{"compound": "Ru(cyclo[CCHCHCHCHCH]) adsorbed on Ru(0001)", "method": "rev-vdW-DF2", "shortest bond from adsorbate Ru to surface Ru [Å]": 2.34, "shortest bond from adsorbate C to surface Ru [Å]": 2.20, "Ru-C bond length within the adsorbate [Å]": 2.00, "longest C-C bond length within the adsorbate [Å]": 1.47}